Computed values

compound, symmetry, case, theory, remark, result
bare Cu(111), -, "reaction [C6H13S]* + HfCp(NMe2)3 → NMe2* + [C6H13S]Hf(C5H5)(NMe2)2 (HfCp(NMe2)3 = (cyclopentadienyl)tris(dimethylamido)hafnium) at a full inhibitor layer of hexanethiol (bound by HexSH → C6H13S* + ½ H2; 6.1 per nm²), less one molecule per cell,, 1.48 nm² cell, gas at 10 Pa", transition-state theory on r2SCAN+rVV10, "not checked against measurements; a lower path may exist; a surface atom is drawn up, over an unknown barrier; an inhibitor lifts off the surface, over an unknown barrier; from a constrained structure, not a true saddle; with estimated vibrations", log10(ν / s⁻¹) of the reaction out of the adsorbed state at 250 °C 12.7; log10(k/s⁻¹) from the adsorbed state at 250 °C -42.1
"ZrO2(-111) (monoclinic, fluorinated surface, 18.0 F/nm²)", -, "reaction Zr(acac)* + 3 F* → Zr vacancy + ZrF3(acac)(g) at a top Zr atom (originally bonded to already come out onto the surface, 6.4 Å from its site, and has 6 F), for a reconstructed variant of the surface, lateral cell area 1.33 nm²", ωB97M-V//r2SCAN+rVV10, "not checked against measurements; includes a rearrangement of the surface; the surface has many rebuilt forms, and lower ones may exist; the surface is metastable, as it has a lower form", energy to desorb the etch product 3.26 eV
free pair of neutral hydrogen and cobalt atoms, -, "lowest electronic state found, head-on collision, vs. center-of-mass energy", scalar-relativistic MP2, not checked against measurements, minimum approach distance at an energy of 3 eV 0.947 Å; minimum approach distance at an energy of 10 eV 0.784 Å; minimum approach distance at an energy of 30 eV 0.606 Å; minimum approach distance at an energy of 100 eV 0.4221 Å; minimum approach distance at an energy of 300 eV 0.2816 Å; minimum approach distance at an energy of 1000 eV 0.1546 Å
"H-covered Si(001)-2×1, with one C atom just under the site", -, "reaction PH3(g) + H* → PH2* + H2(g) (exchange with a surface group; the two bonds swap partners) at a surface Si atom, 2.36 nm² cell", ωB97M-V//r2SCAN+rVV10 with a CCSD(T) cluster correction, not checked against measurements, activation barrier relative to the adsorbed state 2.40 eV; ΔE_TS with reactants at infinite separation as reference 2.15 eV; reverse activation energy from the adsorbed products 2.40 eV; overall energy barrier including desorption (largest rise from any state to a later one) 2.40 eV
N vacancy close to the Si3N4/Al0.25Ga0.75N interface for the two polar orientations of Al0.25Ga0.75N, -, "0.8 Å into Al0.25Ga0.75N from interface 2, N-face Al0.25Ga0.75N (000-1) / Si3N4, mixed 3 Ga, 1 Si coordination", TASK, one site in one model; one charge is only metastable; the same calculation in HSE06 missed its lab check, "E(+2/+1) − E_V, with E_V of Al0.25Ga0.75N -0.10 eV; E(-1/-2) − E_V, with E_V of Al0.25Ga0.75N 3.91 eV"
AlSb, F-43m, "Mn_Al at the (111) intrinsic stacking fault, in the q = -1 charge state", r2SCAN meta-GGA, not checked against measurements, "dopant segregation energy at the site closest to the fault plane, taken from the side of the polar fault with the lower dopant energy, negative values meaning segregation is favored -0.011 eV; dopant segregation energy at the most favorable site near the fault, taken from the side of the polar fault with the lower dopant energy, negative values meaning segregation is favored -0.014 eV"
SiI3OH surface species on a Mo3Si(110) slab with silicon termination, -, -, optB88-vdW//rev-vdW-DF2, the same calculation in rev-vdW-DF2 missed its lab check on binding energies, harmonic free energy of adsorption at 10 Pa and 200 °C -0.91 eV; harmonic free energy of adsorption at 10 Pa and 300 °C -0.62 eV; harmonic free energy of adsorption at 10 Pa and 400 °C -0.34 eV
"clean (010)-oriented NiSi surface (Pnma convention, b shorter than a and c)", -, "O atom (bonded to O, and to Si of the surface; one of 2 alike) of intact adsorbed O2, adsorbed at an areal density of 0.89/nm²", PBEsol ΔSCF on r2SCAN+rVV10 geometries, "not checked against measurements; the thin slab distorts; the surface is metastable, as it has a lower form; at best metastable, as a reacted form is lower", "O 1s chemical shift from oxygen bonded to 2 H in the free H2O molecule, vacuum-referenced by adding the adsorbate-free surface's work function -4.20 eV"
aqueous equilibrium [MoO3(OH)]⁻ + C6H6O2 ⇌ [MoO2(C6H4O2)(OH)(H2O)]⁻, -, "ligand, in any protonation state: catecholate", r2SCAN-D4/SMD//B3LYP-D4 with 12 explicit outer waters, "not checked against measurements, and ωB97M-V/SMD's mean absolute error on binding constants is 1.8 log units", log K at 25 °C -0.3
gas-phase reaction InH2Cl → InH + HCl, -, -, transition-state theory on ωB97M(2)//PBE0-D3(BJ), not checked against measurements, log10 of the high-pressure-limit unimolecular rate constant k∞ in s⁻¹ at 200 °C -8.1; log10 of the high-pressure-limit unimolecular rate constant k∞ in s⁻¹ at 300 °C -4.3; log10 of the high-pressure-limit unimolecular rate constant k∞ in s⁻¹ at 400 °C -1.6
wurtzite GaN, -, "Mo in an interstitial position, overall spin moment 2 μB when the defect charge is +2, 1 μB when it is +1", HSE06 + one-dimensional multiphonon theory, "the carrier changes its orbital on the way; from an extrapolated curve; near or past the s-wave limit, so it only shows fast capture; such values missed their lab check badly, and real capture can be far faster", "direct NMP electron capture cross section, 300 K, charge state +2 3.1e-13 cm²; direct NMP electron capture cross section, 150 K, charge state +2 6.2e-13 cm²; direct NMP electron capture cross section, 450 K, charge state +2 2e-13 cm²; electron trapping coefficient at 300 K via direct multiphonon emission, trap charge state +2 prior to capture 8.1e-06 cm³/s; thermal activation energy of σ_n near 300 K, electron capture at q = +2 -0.03 eV"
free pair of neutral titanium and germanium atoms, -, "lowest electronic state found, unrestricted calculation", scalar-relativistic MP2, unlike r2SCAN's, net unpaired electron count at an internuclear distance of 1.1 Å 0.00; net unpaired electron count at an internuclear distance of 1.2 Å 0.00; net unpaired electron count at an internuclear distance of 2 Å 0.00
hydroxylated α-Al2O3(0001) (15.3 bridging OH/nm²), -, "Hf atom (in C3H9HfO3; bonded to 3 O, and to 3 O of the surface) of the adsorbed product of the step O-H* + Hf(OMe)4 → O-Hf(OMe)3* + MeOH, adsorbed at an areal density of 0.73/nm²", r2SCAN on r2SCAN+rVV10 geometries, the product may have lower forms, "ground-state partial charge on Hf from Bader analysis 2.64 e; Bader charge on core-ionised Hf, counting the hole's positive charge 2.78 e; Bader electrons gained by the adsorbate upon core-hole creation (overestimates the charge transfer) 0.34"
free pair of neutral barium and gold atoms, -, "lowest electronic state found, head-on collision, vs. center-of-mass energy", scalar-relativistic LDA, not checked against measurements, minimum approach distance at an energy of 1 eV 2.014 Å; minimum approach distance at an energy of 3 eV 1.931 Å; minimum approach distance at an energy of 10 eV 1.759 Å; minimum approach distance at an energy of 30 eV 1.539 Å; minimum approach distance at an energy of 100 eV 1.272 Å; minimum approach distance at an energy of 300 eV 1.031 Å
BaCd, Pm-3m, r2SCAN-relaxed structure, r2SCAN + SOC + Boltzmann transport with a constant relaxation time, the same calculation in r2SCAN missed its lab check on Hall coefficients for a constant mean free path, ordinary low-field Hall coefficient R_H at 295 K (negative for electrons) -0.110 ×10⁻¹⁰ m³/C
free pair of neutral bromine and silver atoms, -, "lowest state found, E(AB) − E(A) − E(B)", scalar-relativistic ωB97M-V, not checked against measurements, interaction energy at a separation of 0.3 Å 9965.1 eV; interaction energy at a separation of 0.35 Å 6719.2 eV; interaction energy at a separation of 0.4 Å 4762.1 eV; interaction energy at a separation of 0.45 Å 3369.1 eV; interaction energy at a separation of 0.5 Å 2407.4 eV; interaction energy at a separation of 0.6 Å 1335.0 eV